First-principles data

Within DFT (LDA), ordered GaTe0.5Se0.5 [P6_3mc, no. 186] is found to have a hole mass (harmonic mean over directions) of 0.154 m_e.